r²SCAN+rVV10 run on polar o-ZrO2 with 6.25% of the cations replaced by Lu and 1.56% of the O sites left vacant as compensation, (111) thin film, in-plane biaxial strain 0%, one Zr30Lu2O63 quasirandom supercell, homogeneous ferroelectric switching along the polar/spacer layer-exchange path finished: volume per cation site at the transition state = 34.08 Å³, calculated energy gap (at the transition state) = 4.1 eV
detailed balance with unit sticking on optB88-vdW//rev-vdW-DF2 run on TaH3Cp2 adsorbed on N-terminated ε-TaN(10-11) (remark: the same calculation in rev-vdW-DF2 missed its lab check on binding energies; an adsorbate's ring lies on the surface, and has nearly left its metal) finished: log10 of the rate constant for desorption in s⁻¹ at 200 °C = -20.0, log10 of the rate constant for desorption in s⁻¹ at 300 °C = -13.3, log10 of the rate constant for desorption in s⁻¹ at 400 °C = -8.7